| Crystal | Case | Theory | Remark | Reactant complex (RC) electronic energy relative to infinitely separated reactants [kJ mol⁻¹] | Electronic energy of the Si–O bond-forming first transition state with respect to the separated reactants [kJ mol⁻¹] | ΔE_elec of the first intermediate (adduct) vs. separated reactants [kJ mol⁻¹] | Electronic energy ΔE of the second TS (transfer of H) measured from the separated reactants [kJ mol⁻¹] | Electronic energy ΔE of intermediate 2 (adduct) referenced to the free reactants [kJ mol⁻¹] | Electronic energy of the third saddle point (Si-O breaking) relative to the separated-reactant limit [kJ mol⁻¹] |
|---|---|---|---|---|---|---|---|---|---|
| the aqueous cleavage of the Si-O bond of Si((CH2)3NH2)(OH)2-OSiH3 (a cluster model of a low-k film or a silane's monolayer) by water | 3 further explicit waters, in pure water, associative path | ωB97M-V/SMD//B3LYP-D4 | this method missed its lab check | -43.9 | 2.9 | 1.0 | 2.6 | -14.6 | -2.9 |